Simulation summary

## Ga3P2As [P3m1], +0.8% biaxial strain in the (0001) plane
GLLB-SC results
average electron effective mass: 0.20 m_e

## LiCu3O2 [R-3m], at 2.5 GPa
PBEsol results
average electron effective mass: 1.19 m_e

## ordered CdSe0.25Te0.75 [Pmm2], (100)-plane biaxial strain: -4.5%
PBEsol results
average electron effective mass: 0.06 m_e

## ordered GeS0.25Se0.75 [Pm], (001)-plane biaxial strain: -2.4%
GLLB-SC results
average electron effective mass: 0.24 m_e

## CsCdIBr2 [P4/mmm], constrained to the CsPbIBr2 lattice
r²SCAN+D3(BJ) results
average electron effective mass: 0.14 m_e

## BaCd2P2 [P-3m1], (11-20)-plane biaxial strain: +0.5%
r²SCAN results
remark: doubtful
average electron effective mass: 0.15 m_e

## PbGe2SiO8 [C2], [100] axis strained uniaxially by +1%
PBE results
average electron effective mass: 0.69 m_e

## K2La2SiC3O12 [Pm]
PBEsol results
average electron effective mass: 1.01 m_e

## HgInGaSe4 [Aem2]
PBEsol results
remark: doubtful: the gap is so narrow that the bands may be inverted
average electron effective mass: 0.06 m_e

## HfGe2SiO8 [Pmmm]
PBE results
average electron effective mass: 0.34 m_e

## Zn5HgTe6 [P3m1]
LDA results
average electron effective mass: 0.06 m_e

## Al6PAs2Sb3 [P3m1]
PBE results
remark: doubtful
average electron effective mass: 0.24 m_e